Compound; Symmetry; System; Theory; Remark; Result
Zr2SSe2Te; Cm; -1% uniaxial strain along [010]; HSE06+D3(BJ); -; volume 24.5 Å³ per atom
RuRh3Al4; P4/mmm, #123; -; DFT (PBEsol); -; "density of states within about 0.2 eV of the Fermi level 0.224 states/eV per atom; shear modulus (Hill average) 120.7 GPa; Young's modulus (Hill average) 304.7 GPa; elastic constant C11 370.4 GPa; elastic constant C12 136.7 GPa; elastic constant C13 135.0 GPa"
zinc-blende gallium nitride; -; (110)-plane biaxial strain: +1%; r2SCAN meta-GGA; -; "energy relative to the unstrained cell 2.879 meV/atom; mean in-plane stress, positive in tension 4.164 GPa"
NaCdIrH6; F-43m, #216; at 2.5 GPa; HSE06 hybrid DFT; -; volume 9.0 Å³ per atom
H3SBr; R3m, #160; uniaxially strained by -3% along [1-100]; BEEF-vdW; doubtful: it relaxed to a cell whose proportions differ from the given one's by over 8%; lowest optical phonon at the zone centre (negative if imaginary) 96.43 cm⁻¹
Ir7In; Fm-3m, #225; -; vdW-DF-cx; -; density of states within about 0.2 eV of the Fermi level 0.773 states/eV per atom
Ti3Ta2NbMn3Ru3; Cmm2, #35; -; r2SCAN+rVV10; -; volume 14.2 Å³ per atom
BeHgS2; P-4m2, #115; -; DFT (PBEsol); doubtful: the cell and its end members may not have kept one structure; energy of mixing from BeS and HgS in the F-43m structure 81.38 meV/atom
Zr8CuAgGa2; P422, #89; -; DFT-LDA; -; computed band gap 0.00 eV
Rh3CuAl2; P4/mmm; -; DFT (PBEsol); without LO-TO splitting; top optical phonon 371 cm⁻¹
IrRhZnGa; F-43m, #216; (110)-plane biaxial strain: +3%; MACE-MPA-0 (machine-learned potential); without LO-TO splitting; top optical phonon 195 cm⁻¹
IrNiCuAl; F-43m, #216; -; r2SCAN meta-GGA; -; volume 12.3 Å³ per atom
NbIrSi; F-43m, #216; -; PET-OMAD-S (machine-learned potential); -; "shear modulus (Hill average) 60.80 GPa; Young's modulus (Hill average) 163.8 GPa; elastic constant C11 237.8 GPa; elastic constant C12 148.5 GPa; elastic constant C44 74.75 GPa; Poisson's ratio (Hill average) 0.347"
BaSF6; C2; -; HISS+SOC; -; computed band gap 6.96 eV
Ta2AsP; Pmc2_1, #26; -; mBEEF; -; density of states within about 0.2 eV of the Fermi level 0.310 states/eV per atom
ReAlSn; I4mm, #107; -; RPA@r2SCAN; doubtful: it includes the strain energy of another functional's geometry; energy of formation -0.09 eV per atom